Calculated properties

According to ωB97M-V//ωB97X-D3(BJ), the gas-phase dissociative ionization e⁻ + P(NEt2)2(OH) → P(NEt2)2⁺ + OH + 2 e⁻ (remark: not checked against measurements) has a thermochemical threshold energy at 0 K of 9.38 eV. At the B2GP-PLYP-D3(BJ)//ωB97X-D3(BJ) level, the gas-phase ion-pair formation e⁻ + Ta(CH2SiMe3)Cl4 → TaCl4⁻ + CH2SiMe3⁺ (rearranged) + e⁻ (remark: not checked against measurements; a ground state's spin is unsure) shows a thermochemical threshold energy at 0 K of 7.48 eV. At the r2SCAN-D4//ωB97X-D3(BJ) level, the gas-phase dissociative electron attachment e⁻ + YCl2(NMe2) → YCl2 + NMe2⁻ (remark: not checked against measurements) shows a thermochemical threshold energy at 0 K of 3.21 eV. At the B2GP-PLYP-D3(BJ)//ωB97X-D3(BJ) level, the gas-phase dissociative ionization e⁻ + Co(CO)2(NO)(PMe3) → Co(CO)2(PMe3) + NO⁺ + 2 e⁻ (remark: not checked against measurements; spin-contaminated) shows a thermochemical threshold energy at 0 K of 11.52 eV. At the r2SCAN-D4//ωB97X-D3(BJ) level, the gas-phase dissociative electron attachment e⁻ + Ru(CO)4(py) → Ru(CO)4⁻ + pyridine (py: pyridine) (remark: not checked against measurements) shows a thermochemical threshold energy at 0 K of -0.98 eV. At the ωB97M-V//ωB97X-D3(BJ) level, the gas-phase dissociative electron attachment e⁻ + ScH(NEtMe)2 → Sc(NEtMe)2⁻ + H (remark: not checked against measurements) shows a thermochemical threshold energy at 0 K of 2.64 eV. According to ωB97M-V//ωB97X-D3(BJ), the gas-phase dissociative ionization e⁻ + Cu(hfac)2 → Cu(hfac) + hfac⁺ (rearranged) + 2 e⁻ (hfac: hexafluoroacetylacetonato) (remark: not checked against measurements) has a thermochemical threshold energy at 0 K of 13.14 eV. At the B2GP-PLYP-D3(BJ)//ωB97X-D3(BJ) level, the gas-phase dissociative ionization e⁻ + GaCl2(iPr-amd) → GaCl(iPr-amd) + Cl⁺ + 2 e⁻ (iPr-amd: N,N'-diisopropylacetamidinato) (remark: not checked against measurements) shows a thermochemical threshold energy at 0 K of 17.45 eV. At the CCSD(T)//ωB97X-D3(BJ) level, the gas-phase dissociative electron attachment e⁻ + Te(tBu)Cl → TeCl⁻ + tBu (remark: not checked against measurements) shows a thermochemical threshold energy at 0 K of -0.19 eV. At the PBE0-D3(BJ)//ωB97X-D3(BJ) level, the gas-phase dissociative electron attachment e⁻ + TaO(OH)(OtBu)2 → Ta(OH)(OtBu)2⁻ + O (remark: not checked against measurements) shows a thermochemical threshold energy at 0 K of 8.17 eV. According to ωB97M-V//ωB97X-D3(BJ), the gas-phase ion-pair formation e⁻ + Cr(CO)5(NCMe) → Cr(CO)4(NCMe)⁻ (rearranged) + CO⁺ + e⁻ (NCMe: acetonitrile) (remark: not checked against measurements) has a thermochemical threshold energy at 0 K of 14.55 eV. At the B2GP-PLYP-D3(BJ)//ωB97X-D3(BJ) level, the gas-phase ion-pair formation e⁻ + As(OH)(OiPr)2 → As(OiPr)2⁺ + OH⁻ + e⁻ (remark: not checked against measurements) shows a thermochemical threshold energy at 0 K of 8.62 eV. At the B2GP-PLYP-D3(BJ)//ωB97X-D3(BJ) level, the gas-phase dissociative ionization e⁻ + TeCl(NHtBu) → Te(NHtBu)⁺ + Cl + 2 e⁻ (remark: not checked against measurements; a ground state's spin is unsure) shows a thermochemical threshold energy at 0 K of 10.13 eV. At the r2SCAN-D4//ωB97X-D3(BJ) level, the gas-phase dissociative electron attachment e⁻ + YH(OiPr)2 → YH(OiPr)⁻ + OiPr (remark: not checked against measurements) shows a thermochemical threshold energy at 0 K of 4.12 eV. According to r2SCAN-D4//ωB97X-D3(BJ), the gas-phase dissociative ionization e⁻ + RuH(iPr-amd)(CO)2 → RuH(CO)2 + iPr-amd⁺ (rearranged) + 2 e⁻ (iPr-amd: N,N'-diisopropylacetamidinato) (remark: not checked against measurements) has a thermochemical threshold energy at 0 K of 9.92 eV. According to B2GP-PLYP-D3(BJ)//ωB97X-D3(BJ), the gas-phase dissociative electron attachment e⁻ + SeMe(NiPr2) → SeMe⁻ + NiPr2 (remark: not checked against measurements) has a thermochemical threshold energy at 0 K of 0.32 eV. According to PBE0-D3(BJ)//ωB97X-D3(BJ), the gas-phase dissociative electron attachment e⁻ + Sc(NEtMe)2(OH) → Sc(NEtMe)2 + OH⁻ (remark: not checked against measurements) has a thermochemical threshold energy at 0 K of 3.77 eV. According to ωB97M-V//ωB97X-D3(BJ), the gas-phase dissociative electron attachment e⁻ + ScCl2(NHtBu) → ScCl(NHtBu)⁻ (rearranged) + Cl (remark: not checked against measurements) has a thermochemical threshold energy at 0 K of 4.32 eV. According to CCSD(T)//ωB97X-D3(BJ), the gas-phase ion-pair formation e⁻ + InCpCl2 → InCl2⁻ + Cp⁺ + e⁻ (remark: not checked against measurements) has a thermochemical threshold energy at 0 K of 7.32 eV. At the ωB97M-V//ωB97X-D3(BJ) level, the gas-phase dissociative ionization e⁻ + LaH(tBu)2 → La(tBu)2 + H⁺ + 2 e⁻ (remark: not checked against measurements) shows a thermochemical threshold energy at 0 K of 16.49 eV. At the CCSD(T)//ωB97X-D3(BJ) level, the gas-phase ion-pair formation e⁻ + Hf(MeCp)Me → Hf(MeCp)⁺ + CH3⁻ + e⁻ (remark: not checked against measurements; a ground state's spin is unsure) shows a thermochemical threshold energy at 0 K of 8.95 eV. According to PBE0-D3(BJ)//ωB97X-D3(BJ), the gas-phase dissociative ionization e⁻ + W(NtBu)(NMe2) → W(NtBu) + NMe2⁺ (rearranged) + 2 e⁻ (remark: not checked against measurements; a ground state's spin is unsure) has a thermochemical threshold energy at 0 K of 9.45 eV. According to B2GP-PLYP-D3(BJ)//ωB97X-D3(BJ), the reaction Mn(NH2)(CO)3(g) + e⁻ → Mn(NH2)(CO)2⁻(g) + CO⁺(g) + e⁻ (remark: not checked against measurements; the double hybrid and the other functionals disagree; a ground state's spin is unsure) has a thermochemical threshold energy at 0 K of 15.19 eV. According to r2SCAN-D4//ωB97X-D3(BJ), the gas-phase dissociative electron attachment e⁻ + CrO2(NMe2)2 → CrO(NMe2)2⁻ + O (remark: not checked against measurements; the double hybrid and the other functionals disagree) has a thermochemical threshold energy at 0 K of 4.75 eV.